Calculated properties

Crystal	Case	Functional	Remark	Result
amorphous indium gallium zinc oxide with an atomic ratio of In:Ga:Zn = 10:1:1	O atom (bonded to 3 In; 3.30 Å from the defect) at an O vacancy holding two H (charge 0; as two H on metals; the missing O was bonded to 3 In and 1 Zn; nearest metals In at 2.1 Å, In at 2.2 Å, Zn at 2.3 Å, In at 3.1 Å and In at 3.2 Å)	LAK on r²SCAN geometries	such values missed their lab check; a learned potential made the glass	¹⁷O QCC (C_Q) -2.82 MHz
H transfer to the surface, AlH2(CH3CH(CH3)O)* → AlH(CH3CH(CH3)O)* + H*, on Al-terminated Al3Ti(110)	-	rev-vdW-DF2	this method missed its lab check	reaction barrier measured from the adsorbed reactant 0.38 eV; apparent activation energy relative to the gas-phase reactant -2.00 eV
monoclinic zirconia	tin substituting for zirconium, charge 0, atom: O with 1 Sn at 2.10 Å and 3 Zr at 2.20 to 2.33 Å, 2.1 Å from the defect	r²SCAN ΔSCF	such values missed their lab check	O 1s core-level shift relative to the same site in the perfect crystal 0.12 eV; ΔEB(O 1s) relative to the perfect-crystal O site average 0.34 eV; initial-state contribution to the O 1s core-level shift relative to the same site in the perfect crystal 0.20 eV; final-state term of the O 1s CLS (referenced to the equivalent site in the defect-free bulk) -0.08 eV
gaseous La(dmap)3	dmap: 1-dimethylamino-2-propoxo	PBE0-D3(BJ)	-	dipole moment 2.90 D; HOMO eigenvalue -6.06 eV; computed HOMO-LUMO energy gap 5.72 eV; E_ZPVE 1350.2 kJ/mol; S° at T = 298 K 775 J/(mol K); harmonic wavenumber of the most intense infrared absorption 2982 1/cm
one Mn atom on free-standing pristine graphene	where it lands, in a periodic sheet of 72 atoms	r²SCAN+rVV10	-	adatom-side work function 3.60 eV
dried amorphous SiO2, with strained, exposed Si and 1.4 free OH per nm²	C atom (in C2H5O; bonded to 2 H, O and C) of reacted Si(OEt)4 (split into C6H15O3Si (on O) and C2H5O (on Si)), coverage 0.69 per nm²	r²SCAN on r²SCAN+rVV10 geometries	one small patch, and a learned potential made the glass; the surface is metastable, as it has a lower form; other products may be lower	C Bader charge (ground state) 0.51 e; final-state Bader charge of C, including the core-hole charge -0.54 e; change in adsorbate Bader electron population from the ground state to the core-hole state (overestimates electron transfer) 0.10
wurtzite Al0.75Sc0.25N:Be (12.5% of cation sites) with compensating N vacancies (4.17% of N sites)	relaxed lattice parameters and positions (zero stress), one Al30Sc12Be6N46 SQS, no configurational averaging	r²SCAN+rVV10	-	density 3.213 g/cm^3; effective polar optical phonon frequency in the plane normal to c 597 1/cm; ω_eff,∥ of the polar phonons (∥ c) 427 1/cm
stack of amorphous SiO2 on rutile SnO2(101)	the stack's interface 2	TASK	one small model of the interface; the same calculation in HSE06 missed its lab check	valence band offset (VBM of rutile SnO2 less that of amorphous SiO2) 0.42 eV; conduction band offset (CBM of amorphous SiO2 less that of rutile SnO2) 5.37 eV